Simulation summary

Task: estimate the r2SCAN result for an In atom (bonded to 5 O; 2.73 Å from the defect) at interstitial H (charge -1; as a hydroxyl; nearest metals In at 2.5 Å, In at 2.6 Å, In at 2.6 Å, In at 2.7 Å and In at 3.0 Å) in amorphous In2O3 (remark: not checked against measurements; a learned potential made the glass; it may ionize in a larger cell; metals trap two of the electrons, and in HSE06 such forms are almost never as stable as charge +1; includes a lasting rearrangement of the glass; without the cell's charged background, about 0.2 eV higher per unit of positive charge; with the core hole its sign may differ).
Answer: initial-state In 1s binding-energy shift (relative to its element's mean in the defect-free film) 0.58 eV and initial-state In 1s binding-energy shift (relative to the same atom without the defect) 0.04 eV

Q: What does r2SCAN give for an In atom (bonded to 6 O; 2.77 Å from the defect) at interstitial H (charge +1; as a hydroxyl; nearest metals In at 2.5 Å, In at 2.6 Å, In at 2.8 Å, Ga at 2.8 Å and In at 3.1 Å) in amorphous In-Ga oxide (In:Ga = 2:1) (remark: not checked against measurements; a learned potential made the glass; without the cell's charged background, about 0.2 eV higher per unit of positive charge; with the core hole its sign may differ)?
A: The initial-state In 1s binding-energy shift (relative to its element's mean in the defect-free film) is -0.08 eV and the initial-state In 1s binding-energy shift (relative to the same atom without the defect) is 0.28 eV.

Q: What does r2SCAN give for an In atom (bonded to 5 O; 3.48 Å from the defect) at an O vacancy (charge +2; the missing O was bonded to 2 In, 1 Ga and 1 Zn; nearest metals In at 2.1 Å, Ga at 2.4 Å, In at 2.7 Å, Zn at 2.7 Å and In at 3.5 Å) in a-InGaZnO (In:Ga:Zn = 2:1:1) (remark: not checked against measurements; a learned potential made the glass; without the cell's charged background, about 0.2 eV higher per unit of positive charge; with the core hole its sign may differ)?
A: The initial-state In 1s binding-energy shift (relative to its element's mean in the defect-free film) is -0.09 eV and the initial-state In 1s binding-energy shift (relative to the same atom without the defect) is -0.08 eV.

Q: What does r2SCAN give for an In atom (bonded to 5 O; 2.87 Å from the defect) at two interstitial H from a split H2 (charge 0; as one H on metal and a hydroxyl; the metals nearest to either H are In at 1.8 Å, Zn at 2.3 Å, Zn at 2.4 Å, In at 2.8 Å and In at 2.8 Å) in non-crystalline In-Zn oxide of metal composition In:Zn = 5:1 (remark: not checked against measurements; a learned potential made the glass; with the core hole its sign may differ)?
A: The initial-state In 1s binding-energy shift (relative to its element's mean in the defect-free film) is 0.30 eV and the initial-state In 1s binding-energy shift (relative to the same atom without the defect) is 0.38 eV.

Q: What does r2SCAN give for an In atom (bonded to 4 O; 3.49 Å from the defect) at interstitial H (charge -1; as H on metal; nearest metals Zn at 1.7 Å, Zn at 1.7 Å, Zn at 2.1 Å, In at 3.4 Å and Zn at 3.5 Å) in non-crystalline In-Zn oxide of metal composition In:Zn = 1:1 (remark: not checked against measurements; a learned potential made the glass; usually not the lowest form at this charge; includes a lasting rearrangement of the glass; without the cell's charged background, about 0.2 eV higher per unit of positive charge; with the core hole its sign may differ)?
A: The initial-state In 1s binding-energy shift (relative to its element's mean in the defect-free film) is 0.49 eV and the initial-state In 1s binding-energy shift (relative to the same atom without the defect) is 0.07 eV.

Task: estimate the r2SCAN result for an In atom (with a share of the trapped electrons; neighbours O at 2.15, 2.15, 2.20, 2.28 and 2.33 Å; nearest metal In at 2.96 Å; 3.13 Å from the defect) at interstitial H (charge -1; as a hydroxyl; nearest metals Ga at 2.4 Å, In at 2.6 Å, In at 2.7 Å, In at 2.8 Å and In at 2.9 Å) in non-crystalline In-Ga oxide of metal composition In:Ga = 3:1 (remark: not checked against measurements; a learned potential made the glass; metals trap two of the electrons, and in HSE06 such forms are almost never as stable as charge +1; includes a lasting rearrangement of the glass; without the cell's charged background, about 0.2 eV higher per unit of positive charge; with the core hole its sign may differ).
Answer: initial-state In 1s binding-energy shift (relative to its element's mean in the defect-free film) -0.07 eV and initial-state In 1s binding-energy shift (relative to the same atom without the defect) 0.72 eV

Q: What does r2SCAN give for an In atom (bonded to 5 O; to 6 O without the defect; 2.52 Å from the defect) at an O vacancy holding one H (charge -1; as H on metal; the missing O was bonded to 1 In and 3 Ga; nearest metals Ga at 1.8 Å, Ga at 2.0 Å, In at 2.5 Å, Ga at 2.5 Å and Ga at 3.1 Å) in a-InGaZnO (In:Ga:Zn = 1:4:1) (remark: not checked against measurements; a learned potential made the glass; metals trap two of the electrons, and in HSE06 such forms are almost never as stable as charge +1; without the cell's charged background, about 0.2 eV higher per unit of positive charge; with the core hole its sign may differ)?
A: The initial-state In 1s binding-energy shift (relative to its element's mean in the defect-free film) is 0.22 eV and the initial-state In 1s binding-energy shift (relative to the same atom without the defect) is 0.17 eV.

Task: estimate the r2SCAN result for an In atom (bonded to 6 O; 3.70 Å from the defect) at an O vacancy (charge 0; the missing O was bonded to 2 In and 1 Zn; nearest metals In at 1.5 Å, In at 1.9 Å, Zn at 2.1 Å, Zn at 3.6 Å and In at 3.6 Å) in non-crystalline In-Zn oxide of metal composition In:Zn = 2:1 (remark: not checked against measurements; a learned potential made the glass; includes a lasting rearrangement of the glass; with the core hole its sign may differ).
Answer: initial-state In 1s binding-energy shift (relative to its element's mean in the defect-free film) 0.26 eV and initial-state In 1s binding-energy shift (relative to the same atom without the defect) 0.03 eV